We ran r2SCAN + T-matrix and Boltzmann transport on Y on Si's site in diamond cubic Si in Fd-3m (charge -1, Y relaxed off the site, no free-carrier scattering, 1e20 defects/cm³) (remark: this method missed its lab check on dopants that give free carriers; rough, as an atom is too loosely held to be harmonic) and found that its average phonon-defect scattering rate at 1 THz is 470 ns⁻¹, its average phonon-defect scattering rate at 1.5 THz is 7.8 ns⁻¹, its average phonon-defect scattering rate at 2 THz is 17 ns⁻¹, its average phonon-defect scattering rate at 3 THz is 240 ns⁻¹, its average phonon-defect scattering rate at 4 THz is 230 ns⁻¹ and its average phonon-defect scattering rate at 6 THz is 180 ns⁻¹.

When the removal of one surface atom as NF3(g) on initially clean TiN(100) with 5.6 nm⁻² of N replaced, each by 3 F (0.71 nm^2 surface supercell) is calculated with RPBE//r2SCAN+rVV10 (remark: not checked against measurements; a rebuilt layer, which a real surface needn't reach; an upper bound), the lowest removal energy found among the sites, with any ligands supplied by the surface is 15.19 eV.